{"formula": "TiN(111), with a full layer of O in the places of the next N, and H on one O in three", "case": "inhibitor layer of 3-hexyne (bound by hexyne + H* → C6H11*), 1.62 nm² cell", "xc": "optB88-vdW//r2SCAN+rVV10", "remark": "r2SCAN+rVV10 missed its lab check on layers' densities and losses", "stepwise reaction energy per added molecule for a coverage increase from 0 to 0.6 molecules/nm² [eV]": -1.47}
{"formula": "amorphous HfO2 with 6.7 OH per nm²", "case": "(dimethylamino)dimethyl(3,3,3-trifluoropropyl)silane adsorbed, 1.19 nm² cell, gas at 10 Pa", "xc": "transition-state theory on r2SCAN+rVV10", "remark": "not checked against measurements; one patch of a glass that a learned potential made", "log10(equilibrium coverage) of the molecularly adsorbed species at 250 °C, as a fraction of sites and with reactions neglected": -4.1}
{"formula": "pristine Mo(110)", "case": "MoOCl4 adsorbed on a full inhibitor layer of (dimethylamino)trimethylsilane (bound by SiMe3(NMe2) → SiC5H14N* + ½ H2; 2.0 per nm²), less one molecule per cell,, 1.54 nm² cell", "xc": "r2SCAN+rVV10", "closest Mo···Mo contact between the adsorbed molecule and the surface [Å]": 2.52}
{"formula": "amorphous SiO₂ with 4.1 OH/nm²", "case": "reaction [C7H5O2]* + MoO2Cl2 → Cl* + [C7H5O2]MoO2Cl at a full inhibitor layer of benzoic acid (bound by PhCOOH + OH* → C7H5O2* + H2O; 3.4 per nm²), less one molecule per cell,, 1.45 nm² cell", "xc": "ωB97M-V//r2SCAN+rVV10", "remark": "not checked against measurements; one patch of a glass that a learned potential made; the slab has a lower form", "overall energy change of reaction from isolated reactants to isolated products [eV]": 0.82}
{"formula": "amorphous RuO₂ film on Ru(0001) bearing 3.8 OH/nm² (model of the native oxide on Ru)", "case": "reaction Ru(tmm)(CO)3 → Ru(tmm)(CO)2* + CO (Ru(tmm)(CO)3 = tricarbonyl(trimethylenemethane)ruthenium) at a full inhibitor layer of 3-hexyne (bound by hexyne → C6H10*; 0.6 per nm²), 1.57 nm² cell", "xc": "r2SCAN+rVV10", "remark": "not checked against measurements; one patch of a glass that a learned potential made", "overall energy change of reaction from isolated reactants to isolated products [eV]": 0.27}
{"formula": "bare Mo(110) versus amorphous SiO2 with 4.1 OH per nm²", "case": "initial uptake of dimethylbis(methylcyclopentadienyl)hafnium with no inhibitor, precursor at 10 Pa", "xc": "transition-state theory on optB88-vdW//r2SCAN+rVV10 (no better than guessing on published processes)", "remark": "r2SCAN+rVV10 missed its lab check on sticking probabilities; first steps on ideal surfaces, not a film's selectivity; one patch of a glass that a learned potential made; the slab has a lower form; this approach missed its lab check on selectivity; uptake on Mo(110) may be too high", "log10(R_Mo(110)/R_SiO₂) for uptake at 150 °C": 0.0, "log10(R_Mo(110)/R_SiO₂) for uptake at 250 °C": 0.1, "log10(R_Mo(110)/R_SiO₂) for uptake at 350 °C": 0.4}
{"formula": "Ru(0001), with a full layer of H in fcc hollows", "case": "reaction HfCp(NMe2)3 → Hf(C5H5)(NMe2)2* + NMe2* (HfCp(NMe2)3 = (cyclopentadienyl)tris(dimethylamido)hafnium), 1.01 nm² cell", "xc": "optB88-vdW//r2SCAN+rVV10", "remark": "r2SCAN+rVV10 missed its lab check on barriers; an approximate top, which may be no true saddle; crowded by its periodic images", "apparent activation energy relative to the separated reactants [eV]": 0.43}
{"formula": "pristine cubic TaN(100), distorted", "case": "reaction Ru(acac)3 → C15H20O6Ru* + H* (by C-H scission, on the surface's metal atoms; Ru(acac)3 = tris(acetylacetonato)ruthenium), 1.54 nm² cell, gas at 10 Pa", "xc": "transition-state theory on optB88-vdW//r2SCAN+rVV10", "remark": "r2SCAN+rVV10 missed its lab check on sticking probabilities; a structure isn't fully relaxed; assumes that the H is carried off; crowded by its periodic images; its electronic state is in doubt; the adsorbed molecule has a nearly broken bond; the ideal slab's distortion is peculiar to this cell; with estimated vibrations", "log10(r_net / s⁻¹) per site at 150 °C, competing reactions neglected": 4.1, "log10(r_net / s⁻¹) per site at 250 °C, competing reactions neglected": 4.1, "log10(r_net / s⁻¹) per site at 350 °C, competing reactions neglected": 4.0, "log10(r_net / s⁻¹) per site at 450 °C, competing reactions neglected": 4.0}
{"formula": "non-crystalline Si₃N₄ with 4.3 surface NH₂ and 4.3 surface NH per square nanometer", "case": "reaction N-H* + Ru(EtCp)2 → N-Ru(EtCp)* + EtCpH (Ru(EtCp)2 = bis(ethylcyclopentadienyl)ruthenium) at a full inhibitor layer of (3-aminopropyl)triethoxysilane (bound by APTES → SiC9H22NO3* + H*; 1.7 per nm²), less one molecule per cell,, 1.16 nm² cell", "xc": "optB88-vdW//r2SCAN+rVV10", "remark": "not checked against measurements; its edge-sharing tetrahedra may be unusually reactive; one patch of a glass that a learned potential made; the slab has a lower form", "ΔE_rxn (separated reactants → adsorbed products) [eV]": 0.57}
{"formula": "amorphous WO3 with 4.1 OH per nm² (a model of tungsten's native oxide)", "case": "reaction Ru(tmm)(CO)3 → Ru(tmm)(CO)2* + CO (Ru(tmm)(CO)3 = tricarbonyl(trimethylenemethane)ruthenium) at a full inhibitor layer of 3-hexyne (bound by hexyne + H* → C6H11*; 2.7 per nm²), less one molecule per cell,, 1.46 nm² cell, gas at 10 Pa", "xc": "transition-state theory on optB88-vdW//r2SCAN+rVV10", "remark": "not checked against measurements; from a constrained structure, not a true saddle; one patch of a glass that a learned potential made; with estimated vibrations", "Arrhenius activation energy referenced to the adsorbed state at 250 °C [eV]": 1.90, "log10 of the forward rate constant from the adsorbed state (s⁻¹) at 250 °C": -5.3, "log10 of the back-reaction rate constant in s⁻¹ at 250 °C": 8.4, "log10 of the reaction probability per surface collision at 250 °C": -15.3}
{"formula": "bare Cu(111)", "case": "reaction Ru(acac)2(CO)2 → Ru(acac)(CO)2* + acac* (Ru(acac)2(CO)2 = bis(acetylacetonato)dicarbonylruthenium), 1.48 nm² cell", "xc": "rev-vdW-DF2//r2SCAN+rVV10", "remark": "not checked against measurements", "reaction energy with the products still adsorbed and the surface annealed, referenced to the separated reactants [eV]": -1.27}
{"formula": "amorphous MoO3 with 4.1 OH per nm² (a model of molybdenum's native oxide), carrying the product of Ru(PhEt)(Et-chd) → Ru(PhEt)* + Et-chd", "case": "reaction Ru(PhEt)* + H2 → RuH(PhEt·H)*, 1.46 nm² cell, gas at 10 Pa", "xc": "transition-state theory on optB88-vdW//r2SCAN+rVV10", "remark": "not checked against measurements; a lower path may exist; a structure isn't fully relaxed; an approximate top, which may be no true saddle; includes a rearrangement of the surface; its electronic state is in doubt; one patch of a glass that a learned potential made; the precursor's own reaction is doubtful; with estimated vibrations", "log10 of the forward rate constant from the adsorbed state (s⁻¹) at 250 °C": 4.5}
{"formula": "wurtzite CoO(0001) with 5.7 bridging OH per nm² (a model of cobalt's native oxide)", "case": "reaction O-H* + Hf(NMe2)4 → O-Hf(NMe2)3* + HNMe2 (Hf(NMe2)4 = tetrakis(dimethylamido)hafnium) at a full inhibitor layer of butylphosphonic acid (bound by BuPO3H2 → PC4H10O3* + H*; 2.8 per nm²), less one molecule per cell,, 1.40 nm² cell", "xc": "optB88-vdW//r2SCAN+rVV10", "remark": "not checked against measurements; a product has no bond to the surface, and might desorb; this method nearly closes the oxide's gap", "ΔE_rxn (separated reactants → adsorbed products) [eV]": -2.21, "overall energy change of reaction from isolated reactants to isolated products [eV]": -1.50}
{"formula": "H-covered Si₀.₅Ge₀.₅(100)-(2×1) in which both atoms of every dimer carry one H each", "case": "reaction Ge-H* + GeCl4 → Ge-GeCl3* + HCl, 1.22 nm² cell", "xc": "rev-vdW-DF2//r2SCAN+rVV10", "remark": "not checked against measurements; one random arrangement of the alloy", "overall energy change of reaction from isolated reactants to isolated products [eV]": -0.52}
{"formula": "pristine W(110)", "case": "pentakis(dimethylamido)tantalum adsorbed on a full inhibitor layer of aniline (bound by aniline → C6H6N* + ½ H2; 2.7 per nm²), less one molecule per cell,, 1.48 nm² cell", "xc": "r2SCAN+rVV10", "remark": "not checked against measurements", "E_ads of the molecule (negative = bound) [eV]": -1.13}
{"formula": "native-oxide-model Ru(0001) (disordered RuO₂ layer, 3.8 OH per nm²) paired against amorphous SiO₂ with an OH coverage of 4.1 nm⁻²", "case": "initial uptake of trichloro(cyclopentadienyl)hafnium with no inhibitor, precursor at 10 Pa", "xc": "transition-state theory on optB88-vdW//r2SCAN+rVV10 (no better than guessing on published processes)", "remark": "r2SCAN+rVV10 missed its lab check on sticking probabilities; first steps on ideal surfaces, not a film's selectivity; one patch of a glass that a learned potential made; the slab has a lower form; this approach missed its lab check on selectivity; uptake on SiO2 may be too low; uptake on oxidised Ru may be too high", "decades of uptake selectivity, oxidised Ru over SiO₂, at 150 °C": 0.2, "decades of uptake selectivity, oxidised Ru over SiO₂, at 250 °C": 1.0, "decades of uptake selectivity, oxidised Ru over SiO₂, at 350 °C": 1.8}
{"formula": "AlN(0001), with NH2 on three in four of the top Al atoms and NH3 on the rest, carrying the product of Mo(MeCp)(CO)2(NO) → Mo(MeCp)(CO)(NO)* + CO", "case": "reaction Mo(MeCp)(CO)(NO)* + H2 → Mo(MeCp)(CO)(NO)(H2) (which leaves the surface), 1.00 nm² cell", "xc": "optB88-vdW//r2SCAN+rVV10", "remark": "not checked against measurements; the polar slab has an unscreened field", "transition-state energy relative to the adsorbed state [eV]": 0.88, "apparent activation energy relative to the separated reactants [eV]": 0.73, "ΔE_rxn (separated reactants → adsorbed products) [eV]": 0.01, "overall energy change of reaction from isolated reactants to isolated products [eV]": 0.73, "by-product desorption energy [eV]": 0.72}
{"formula": "(0001) facet of hexagonal La₂O₃ bearing 10.0 hydroxyl (OH) groups per square nanometer", "case": "reaction MoO2Cl2 → MoO2Cl* + Cl* at a full inhibitor layer of aniline (bound by aniline + OH* → C6H6N* + H2O; 3.3 per nm²), less one molecule per cell,, 1.20 nm² cell, gas at 10 Pa", "xc": "transition-state theory on rev-vdW-DF2//r2SCAN+rVV10", "remark": "not checked against measurements; from a constrained structure, not a true saddle; the slab has a lower form; the surface has many forms, and lower ones may exist; with estimated vibrations", "log10 of the forward rate constant from the adsorbed state (s⁻¹) at 400 °C": 11.6}
{"formula": "bare C54-TiSi2(001)", "case": "reaction MoCl5 → MoCl4* + Cl* at a full inhibitor layer of bis(dimethylamino)dimethylsilane (bound by SiMe2(NMe2)2 → SiC4H12N* + C2H6N*; 1.3 per nm²), 1.57 nm² cell", "xc": "optB88-vdW//r2SCAN+rVV10", "remark": "not checked against measurements; other bonds change too; the inhibitors move aside, over an unknown barrier; the slab has a lower form", "ΔE_rxn (separated reactants → adsorbed products) [eV]": -5.24}